DFT results

With r2SCAN+rVV10, we obtain for a surface Zn atom (bonded to 3 O, and to P of the adsorbate; 1.6 Å below the adsorbate-free surface's top heavy atom) beside intact adsorbed PH3 on pristine surface of amorphous InGaZnO₄ (coverage = 0.86/nm2) (remark: one small patch, and a learned potential made the glass) a Zn-O bond length (min) of 1.90 Å, a longest Zn-O bond distance of 2.04 Å and a r(Zn_surf–P_ads) of 2.38 Å.
Calculations on the sublimation Sn3(Me)6S3(s) → Sn3(Me)6S3(g) (molecular crystal, space group P43212, 4 formula units per primitive cell) with r2SCAN+rVV10//rev-vdW-DF2 (remark: the same calculation in rev-vdW-DF2 missed its lab check on differences between like compounds) yield a static sublimation energy without vibrational contributions of 122.7 kJ/mol and a ΔH_sub(298 K) estimated as ΔE_static − 2RT of 117.7 kJ/mol.
Calculations on the gas-phase dissociation Zr(SiCl3)Cl3⁺ (rearranged) → ZrCl3 + SiCl3⁺ with ωB97M-V//ωB97X-D3(BJ) (remark: not checked against measurements) yield a dissociation energy at 0 K of 1.40 eV.
With r2SCAN+rVV10, we obtain for O-deficient, Y-doped monoclinic ZrO₂ (P21/c), 6.25% of cation sites holding Y and 1.56% of O sites empty for charge neutrality (unstressed, disorder represented by a single Zr₃₀Y₂O₆₃ quasirandom cell) a ⟨ε^S⟩, static relative permittivity of 19.3, an average high-frequency dielectric constant ε_∞ of 4.78, a lowest principal clamped static permittivity ε^S of 16.3, an intermediate principal static dielectric constant (strain-clamped) of 20.0 and a highest principal component of the static clamped-strain permittivity of 21.6.